At the HSE06 level, IrTa2W2 in I4/mmm (remark: without LO-TO splitting) shows a top zone-centre optical mode of 206 1/cm.

According to MACE-MPA-0 (machine-learned potential), CoCuTi in I4mm (remark: without LO-TO splitting) has a top zone-centre optical mode of 270 1/cm.

According to PET-OMAD-S (machine-learned potential), LiLuSn2 in P4/nmm (remark: without LO-TO splitting) has a top zone-centre optical mode of 366 1/cm.

According to MACE-MPA-0+D3(BJ) (machine-learned potential), AsBrC in R3m (remark: without LO-TO splitting) has a top zone-centre optical mode of 1159 1/cm.

According to PET-OMAD-S (machine-learned potential), Al2LaSiZn in I4mm (remark: without LO-TO splitting) has a top zone-centre optical mode of 320 1/cm.

At the HSE06+D3(BJ) level, C5H4N2O2 in P2_1/m (at 2 GPa) (remark: without LO-TO splitting) shows a top zone-centre optical mode of 3312 1/cm.

At the SevenNet-l3i5 (machine-learned potential) level, AlN2Ti3 MAX phase (remark: without LO-TO splitting) shows a top zone-centre optical mode of 571 1/cm.

At the PBEsol level, Co2PtW in P4/mmm (remark: without LO-TO splitting) shows a top zone-centre optical mode of 231 1/cm.

At the PBEsol level, Mo4Nb3Ta2 in P-3m1 (remark: without LO-TO splitting) shows a top zone-centre optical mode of 247 1/cm.

According to r²SCAN, HfTa in Pm-3m (remark: without LO-TO splitting) has a top zone-centre optical mode of 139 1/cm.

According to MACE-MPA-0 (machine-learned potential), IrZr3 in Pm-3n (remark: without LO-TO splitting) has a top zone-centre optical mode of 202 1/cm.

At the PBEsol level, AsCs2Tl in Amm2 (remark: without LO-TO splitting) shows a top zone-centre optical mode of 152 1/cm.